compound	symmetry	method	V/N [Å³/atom]
Lu3Si4	Cmcm, orthorhombic	r²SCAN+rVV10	18.7
PtTeSe	P21/m, monoclinic	r²SCAN+D4	23.3
AgCu2PS4	Pmn21, orthorhombic	HSE06	18.9
MgBeTe2	I-42d, tetragonal	HSE06+D3	26.1